First-principles data

We ran DFT (r2SCAN) on Li2WSe4 [I-42m] and found that its q<sub>Bader</sub>(Se) is -0.83 e.
We ran DFT (r2SCAN) on LiAsSe<sub>2</sub> [Pnma] and found that its q<sub>Bader</sub>(Se) is -0.76 e.